Computed values

formula & symmetry & functional & states at the Fermi level [per eV per atom] \\
\hline
SrCuGa2Si & Imm2 & r2SCAN & 0.22 \\
orthorhombic SrPt2Al5 & Immm & r2SCAN & 0.28 \\
monoclinic Rb3NaU2Se6 & C2/m & r2SCAN+rVV10 & 0.18 \\
Ir4Zn5 & I4/mmm & r2SCAN & 0.53 \\
hexagonal NdCo4B & P6/mmm & r2SCAN & 0.52 \\
tetragonal La2ScMgO & P4/mmm & r2SCAN & 0.99 \\
tetragonal Ba2AgGa & P4/mmm & r2SCAN & 0.53 \\
ZrTc2 & P63/mmc & r2SCAN & 0.90 \\
tetragonal La5RuIn & P4/mmm & r2SCAN & 1.00 \\
orthorhombic Y2MnB10 & Pbam & r2SCAN & 0.18 \\
tetragonal Mg3Au4Zn & P4/mmm & r2SCAN & 0.25 \\
tetragonal NiPt6In & P4/mmm & r2SCAN & 0.95 \\
cubic Rb4CePa3S12 & Im-3m & r2SCAN+rVV10 & 0.34 \\
monoclinic IrGeAs & P21/c & r2SCAN & 0.030 \\
tetragonal Ti2Pd9Sb & P4/mmm & r2SCAN & 0.40 \\
monoclinic Rh4Pt3Sn & C2/m & r2SCAN & 1.44 \\
Sc5CuIn4 & P4/mmm & r2SCAN & 0.58 \\
orthorhombic Ca6Ag5Sb & Immm & r2SCAN & 0.44 \\
Sr5Pa5O18 & P-1 & r2SCAN & 0.30 \\
monoclinic NbPd6Pt2 & C2/m & r2SCAN & 0.71 \\
Cr16SiC4 & C2/m & r2SCAN & 0.58 \\
tetragonal Ca4SnSb & P4/mmm & r2SCAN & 0.50 \\
Sc3Pt4Al & P4/mmm & r2SCAN & 0.45 \\
Ba4MgAg3 & Pmm2 & r2SCAN & 0.75 \\
monoclinic Th4P3N2 & C2/m & r2SCAN & 0.30 \\
In12GeBi3 & P4/mmm & r2SCAN & 0.49 \\
tetragonal SrIr4P3 & P4/mmm & r2SCAN & 0.32 \\
monoclinic Ni2IrCu2Zn2 & C2/m & r2SCAN & 0.51 \\
monoclinic ScMg2Au8 & C2/m & r2SCAN & 0.29 \\
hexagonal LaMg4Cu & P-62m & r2SCAN & 0.64 \\
SrGaGe & P3m1 & r2SCAN & 0.38 \\
rhombohedral CaY2Au4Al & R-3m & r2SCAN & 0.47 \\